Crystal & Symmetry & Case & Theory & Core-level-to-VBM binding energy difference [eV] & Core-level shift [eV] & Initial-state term of the binding energy shift ΔEB [eV] & Core-level shift due to final-state effects [eV] \\
\hline
rhombohedral CdInPS & R3m, no. 160 & P 2p core electrons, reference: CoP, in space group 62 & r²SCAN & 127.41 & -2.09 & -2.51 & 0.42 \\